Calculated properties

MACE-MPA-0 (machine-learned potential) predicts that the neutral point defect Se_Sn (site 2 of 2) in Pb4Sn2Se5Te (space group P3m1) (36-atom cell, from the pure elements) has an E_form of 1.4 eV. r2SCAN gives the (11-20) facet of magnesium yttrium arsenide (Mg2YAs2) (space group P-3m1) (10.7 Å film) a WF of 3.3 eV. HSE06 predicts that the (100) facet of yttrium cobalt silicide (YCo2Si2) (space group I4/mmm) (9.6 Å film) has a WF of 4.2 eV. r2SCAN predicts that the (100) facet of barium oxide (BaO4) (space group C2/c) (4.9 Å film) has a z_max − z_min of the slab's atomic positions of 3.822 Å. PET-OMAD-S (machine-learned potential) gives Ca3Hg2AsP3 (space group Cm) a heat of formation of -0.7 eV per atom. PBEsol gives the point defect As_Si (site 3 of 4) in SnGe5Si2 (space group P3m1) (25% As) a density of electronic states g(E) within roughly 0.4 eV on either side of the Fermi level of 0.195 states/eV per atom. HSE06 predicts that the (110) facet of Ta-Ru compound Ta2Ru (space group P4/mmm) (9.0 Å film) has a density of electronic states g(E) within roughly 0.2 eV on either side of the Fermi level of 0.732 states/eV per atom. r2SCAN+SOC gives a neutral Sb vacancy (site 2 of 6) in InGaSb2 (space group Pm) (24-atom cell, from the pure elements) an E_form of 2.4 eV.